Computed values

[r2SCAN] GaAl₃O₆ (space group R3̄), R3̄ ordering, 50% unlike pairs (remark: doubtful: it includes the strain energy of another functional's geometry): energy relative to the R3 order = 3.305 meV/atom
[r2SCAN] InGa₃O₆ (space group R3̄), R3̄ ordering, 12% unlike pairs: energy relative to the R3 order = 2.897 meV/atom